## cobalt disilicide (No. 225), Fe-for-Co substitution (Fe(Co))
r²SCAN + defect scattering theory results
remark: not checked against measurements
Δρ0/c in the dilute limit: 1.18 μΩ cm per at.%

## Ru2Al3 (No. 139), off-center substitutional F at the Ru site
RPBE + defect scattering theory results
remark: not checked against measurements
orientationally averaged specific residual resistivity (dilute limit): 37.7 μΩ cm per at.%

## rhodium aluminide (No. 221), Cu-for-Rh substitution (Cu(Rh))
r²SCAN + defect scattering theory results
remark: not checked against measurements
Δρ0/c in the dilute limit: 7.36 μΩ cm per at.%

## nickel monoaluminide (No. 221), Nb-for-Al substitution (Nb(Al))
LAK + defect scattering theory results
remark: not checked against measurements
Δρ0/c in the dilute limit: 10.4 μΩ cm per at.%

## CoSi (P213), Zn on Co's site
PBEsol + defect scattering theory results
remark: not checked against measurements; only the initial slope, as a whole at.% may add far less; may not be converged with the cell's size
Δρ0/c in the dilute limit: 633 μΩ cm per at.%

## Al3Sc (scandium trialuminide) (Pm-3m), substitutional Cl on the Al site
PBEsol + defect scattering theory results
remark: not checked against measurements
Δρ0/c in the dilute limit: 23.7 μΩ cm per at.%

## titanium disilicide (No. 63), Si on the Ti site (Si(Ti))
PBEsol + defect scattering theory results
remark: not checked against measurements
orientationally averaged specific residual resistivity (dilute limit): 40.2 μΩ cm per at.%

## NiSi (Pnma), S on Ni's site
LAK + defect scattering theory results
remark: not checked against measurements
orientationally averaged specific residual resistivity (dilute limit): 29.6 μΩ cm per at.%

## yttrium monosilicide (No. 63), off-center substitutional N at the Si site
LAK + defect scattering theory results
remark: not checked against measurements; another form has nearly the same energy
orientationally averaged specific residual resistivity (dilute limit): 72.6 μΩ cm per at.%

## wolfram (No. 229), substitutional Ga (Ga(W))
r²SCAN + defect scattering theory results
remark: spin-orbit coupling would change it
Δρ0/c in the dilute limit: 9.40 μΩ cm per at.%

## CuAl (C2/m), Ti on Cu's site, the 4i Cu site whose nearest neighbor is Al at 2.49 Å, cell with β = 125°
PBEsol + defect scattering theory results
remark: not checked against measurements
orientationally averaged specific residual resistivity (dilute limit): 40.3 μΩ cm per at.%

## CuAl2 (I4/mcm), Ni on Cu's site
r²SCAN + defect scattering theory results
remark: not checked against measurements
orientationally averaged specific residual resistivity (dilute limit): 0.670 μΩ cm per at.%
specific residual resistivity along the a axis (dilute limit): 0.649 μΩ cm per at.%
dilute-limit defect resistivity per at.% for current along c: 0.711 μΩ cm per at.%

## moly disilicide (No. 139), Mg-for-Si substitution (Mg(Si))
PBEsol + defect scattering theory results
remark: not checked against measurements; only the initial slope, as a whole at.% may add far less; may not be converged with the cell's size
orientationally averaged specific residual resistivity (dilute limit): 43.6 μΩ cm per at.%

## molybdenum (No. 229), substitutional Nb (Nb(Mo))
LAK + defect scattering theory results
Δρ0/c in the dilute limit: 0.302 μΩ cm per at.%

## WSi2 (I4/mmm), Cu on W's site
LAK + defect scattering theory results
remark: not checked against measurements; only the initial slope, as a whole at.% may add far less
orientationally averaged specific residual resistivity (dilute limit): 81.6 μΩ cm per at.%

## Al3Ni (No. 62), off-center substitutional Cl at the Ni site
LAK + defect scattering theory results
remark: not checked against measurements
orientationally averaged specific residual resistivity (dilute limit): 46.2 μΩ cm per at.%

## Al8Mo3 (C2/m), Cl on Al's site, the 4i Al site whose nearest neighbor is Al at 2.65 Å, cell with β = 101°
r²SCAN + defect scattering theory results
remark: not checked against measurements; only the initial slope, as a whole at.% may add far less; may not be converged with the cell's size
orientationally averaged specific residual resistivity (dilute limit): 5030 μΩ cm per at.%
specific residual resistivity along the a axis (dilute limit): 3210 μΩ cm per at.%
specific residual resistivity along the b axis (dilute limit): 6010 μΩ cm per at.%
dilute-limit defect resistivity per at.% for current along c: 5550 μΩ cm per at.%

## Al (Fm-3m), Cr on Al's site
PBEsol + defect scattering theory results
remark: it's magnetic in only some functionals
Δρ0/c in the dilute limit: 5.59 μΩ cm per at.%

## titanium monosilicide (No. 62), off-center substitutional P at the Ti site
LAK + defect scattering theory results
remark: not checked against measurements; only the initial slope, as a whole at.% may add far less
orientationally averaged specific residual resistivity (dilute limit): 42.6 μΩ cm per at.%

## niobium trialuminide (No. 139), Nb vacancy (V(Nb)), Strukturbericht D0_22
r²SCAN + defect scattering theory results
remark: not checked against measurements; only the initial slope, as a whole at.% may add far less
orientationally averaged specific residual resistivity (dilute limit): 101 μΩ cm per at.%
specific residual resistivity along the a axis (dilute limit): 114 μΩ cm per at.%
dilute-limit defect resistivity per at.% for current along c: 74.0 μΩ cm per at.%

## platinum monosilicide (No. 62), W-for-Si substitution (W(Si))
RPBE + defect scattering theory results
remark: not checked against measurements; the crystal distorts easily, so it may depend on the cell
orientationally averaged specific residual resistivity (dilute limit): 58.0 μΩ cm per at.%

## iridium (No. 225), substitutional Br (Br(Ir))
LAK + defect scattering theory results
Δρ0/c in the dilute limit: 5.48 μΩ cm per at.%

## RuSi (Pm-3m), interstitial O
LAK + defect scattering theory results
remark: not checked against measurements; may not be converged with the cell's size
Δρ0/c in the dilute limit: 13.3 μΩ cm per at.%